First-principles data

crystal & symmetry & case & theory & remark & top zone-centre optical mode [cm⁻¹] \\
\hline
HfMn₃CuZn & No. 160 & - & PET-OMat-S (machine-learned potential) & without LO-TO splitting & 342 \\
Mo₃Ru₅ & No. 187 & - & DFT (PBEsol) & without LO-TO splitting & 233 \\
La₄Se₃O₄ & No. 38 & ε_biax = -1.6% in the (010) plane & DFT (PBEsol) & without LO-TO splitting & 484 \\
RuPtGaAl & No. 216 & - & r2SCAN meta-GGA & without LO-TO splitting & 296 \\